crystal	space group	case	functional	remark	result
tetragonal ZrFe<sub>4</sub>P<sub>2</sub>	P4<sub>2</sub>/mnm, tetragonal	dilute Pd impurity	r²SCAN	it replaces Fe	heat of solution at saturation 0.46 eV; change of volume 5.2 Å³ per solute atom; solute moment 0.2 μB
La5Ir2	C2/c	dilute Si solute	r²SCAN	it replaces Ir	heat of solution at saturation 0.40 eV; change of volume 4.9 Å³ per solute atom
BaMo6S8	R-3	dilute Mn solute	r²SCAN	it replaces Ba	heat of solution at saturation 0.78 eV; change of volume -6.1 Å³ per solute atom; solute moment -4.2 μB
theta-TaN	P-6m2	dilute Ba solute on Ta's site	r²SCAN	-	heat of solution at saturation 8.51 eV; change of volume 12.8 Å³ per solute atom
hexagonal Ta<sub>5</sub>N<sub>6</sub>	P6<sub>3</sub>/mcm, hexagonal	dilute Si impurity	r²SCAN	it replaces Ta	heat of solution at saturation 1.95 eV; change of volume -4.9 Å³ per solute atom
rock-salt HfN	Fm-3m	dilute Sb solute	r²SCAN	it replaces Hf	heat of solution at saturation 6.57 eV; change of volume 6.4 Å³ per solute atom
rhombohedral Eu<sub>2</sub>Mn<sub>5</sub>Al<sub>12</sub>	R-3m, rhombohedral	dilute Fe impurity	r²SCAN	it replaces Mn	heat of solution at saturation 0.23 eV; change of volume -3.3 Å³ per solute atom; solute moment 2.0 μB
L10 CoPt	P4/mmm	dilute Rh solute	r²SCAN	it replaces Co	heat of solution at saturation 0.08 eV; change of volume 3.7 Å³ per solute atom; solute moment 0.9 μB
BaNb4O6	P4/mmm	dilute Al solute	r²SCAN	it replaces Nb	heat of solution at saturation 1.43 eV; change of volume -6.0 Å³ per solute atom
trigonal Cr<sub>6</sub>CN<sub>2</sub>	P-31m, trigonal	dilute Pt impurity	r²SCAN	it replaces Cr	heat of solution at saturation 2.27 eV; change of volume 5.7 Å³ per solute atom
hexagonal ScNiSn	P-62m, hexagonal	dilute Cu impurity	r²SCAN	it replaces Ni	heat of solution at saturation 0.25 eV; change of volume 2.6 Å³ per solute atom
hexagonal Mn<sub>3</sub>Sn	-	dilute Ag impurity	r²SCAN	it replaces Mn	heat of solution at saturation 0.32 eV; change of volume 5.6 Å³ per solute atom
orthorhombic Ru<sub>3</sub>IrO<sub>8</sub>	Immm, orthorhombic	dilute Cr impurity	r²SCAN	it replaces Ru	heat of solution at saturation 0.12 eV; change of volume -2.3 Å³ per solute atom; solute moment 2.1 μB
MnB	Cmcm	dilute Te solute	r²SCAN	it replaces Mn	heat of solution at saturation 7.16 eV; change of volume 11.5 Å³ per solute atom
orthorhombic ScGe	Cmcm, orthorhombic	dilute P impurity	r²SCAN	it replaces Ge	heat of solution at saturation 0.88 eV; change of volume -4.0 Å³ per solute atom
Sc3GaN	Pm-3m	dilute Cu solute	r²SCAN	it replaces Ga	heat of solution at saturation -0.05 eV; change of volume -0.5 Å³ per solute atom
SmRhSn	P-62m	dilute Si solute	r²SCAN	it replaces Sn	heat of solution at saturation 0.61 eV; change of volume -8.6 Å³ per solute atom
purple plague (AuAl2)	Fm-3m	dilute Sr solute	r²SCAN	it replaces Al	heat of solution at saturation 2.84 eV; change of volume 23.2 Å³ per solute atom; strongest binding with a neighbouring vacancy 1.32 eV
Ti5Al2C3	R-3m	dilute Co solute	r²SCAN	it replaces Al	heat of solution at saturation 1.79 eV; change of volume -3.0 Å³ per solute atom; solute moment 1.9 μB
hexagonal HfMn<sub>6</sub>Ge<sub>6</sub>	P6/mmm, hexagonal	dilute Zn impurity	r²SCAN	it replaces Ge	heat of solution at saturation 0.53 eV; change of volume 1.0 Å³ per solute atom
tetragonal La<sub>3</sub>In<sub>4</sub>Ge	I4/mcm, tetragonal	dilute Au impurity	r²SCAN	it replaces Ge	heat of solution at saturation 0.02 eV; change of volume 5.0 Å³ per solute atom
G-phase MnAl<sub>12</sub>	-	dilute Fe impurity	r²SCAN	it replaces Mn	heat of solution at saturation 0.18 eV; change of volume -2.9 Å³ per solute atom; solute moment 1.7 μB
Mn5Si3-type Zr5Si3	P63/mcm	dilute As solute	r²SCAN	it replaces Si	heat of solution at saturation -0.07 eV; change of volume 0.3 Å³ per solute atom
orthorhombic LaRhSn<sub>2</sub>	Cmcm, orthorhombic	dilute Mn impurity	r²SCAN	it replaces Rh	heat of solution at saturation 0.48 eV; change of volume 4.5 Å³ per solute atom; solute moment 3.7 μB